We ran r2SCAN+U on Li2Mn3TeO8 (C2/c) and found that its closest Mn–O contact distance is 1.90 Å, its closest Te–O contact distance is 1.93 Å and its closest Li–O contact distance is 2.03 Å. When C6H6Br3N (P21/m) is calculated with r2SCAN+rVV10, the closest H–N contact distance is 1.03 Å, the closest C–H contact distance is 1.08 Å, the smallest carbon–carbon separation d_min is 1.39 Å, the closest C–Br contact distance is 1.89 Å and the closest H–Br contact distance is 2.18 Å. We ran r2SCAN+rVV10 on C12H22Au2Cl6F4P2 (C2/m) and found that its closest Au–Cl contact distance is 2.29 Å. We ran r2SCAN on Y2Cu3InGa4 (P-4m2) and found that its closest Cu–Ga contact distance is 2.32 Å, its closest In–Ga contact distance is 2.63 Å and its closest Y–Ga contact distance is 3.13 Å. When C10H12CoNO7P (P-1) is calculated with r2SCAN+rVV10, the closest H–O contact distance is 0.98 Å, the closest H–C contact distance is 1.08 Å, the closest C–O contact distance is 1.23 Å, the closest N–C contact distance is 1.32 Å, the smallest carbon–carbon separation d_min is 1.38 Å and the closest P–O contact distance is 1.52 Å. When LiCuNp2O2Te2 (P-4m2) is calculated with r2SCAN, the closest Np–O contact distance is 2.37 Å, the closest Cu–Te contact distance is 2.66 Å and the closest Li–Te contact distance is 2.66 Å. We ran r2SCAN on WCr4 (I4/m) and found that its smallest chromium–chromium separation d_min is 2.58 Å and its closest W–Cr contact distance is 2.59 Å. When AuAsF6 (C2/c) is calculated with r2SCAN, the closest As–F contact distance is 1.72 Å and the closest Au–F contact distance is 2.12 Å. When LaNiZnSn2 (P4/nmm) is calculated with r2SCAN, the closest Ni–Sn contact distance is 2.50 Å, the closest Zn–Sn contact distance is 2.75 Å and the closest La–Sn contact distance is 3.39 Å. We ran r2SCAN on NiAu14Sn (Amm2) and found that its smallest gold–gold separation d_min is 2.83 Å, its closest Ni–Au contact distance is 2.85 Å and its closest Au–Sn contact distance is 2.87 Å. We ran r2SCAN+rVV10 on C6H16Ag2Br4N2 (P21/c) and found that its closest N–H contact distance is 1.03 Å, its closest C–H contact distance is 1.09 Å, its closest H–Br contact distance is 2.33 Å and its closest Ag–Br contact distance is 2.68 Å. We ran r2SCAN on Pd4Pt2Sn (C2/m) and found that its smallest palladium–palladium separation d_min is 2.77 Å, its closest Pd–Pt contact distance is 2.77 Å, its smallest platinum–platinum separation d_min is 2.77 Å and its closest Pd–Sn contact distance is 2.78 Å. We ran r2SCAN+rVV10 on LaCeSiCl2 (P3m1) and found that its closest Ce–Cl contact distance is 2.91 Å, its closest La–Cl contact distance is 2.95 Å and its closest Ce–Si contact distance is 3.04 Å. We ran r2SCAN+rVV10 on C16H22Br2N2 (P-1) and found that its closest C–H contact distance is 1.08 Å, its closest C–N contact distance is 1.35 Å and its closest H–Br contact distance is 2.72 Å. We ran r2SCAN on Zr2BiAs (P63/mmc) and found that its closest Zr–As contact distance is 2.69 Å and its closest Zr–Bi contact distance is 3.03 Å. When La4NiS7 (C2/m) is calculated with r2SCAN, the closest Ni–S contact distance is 2.22 Å and the closest La–S contact distance is 2.74 Å.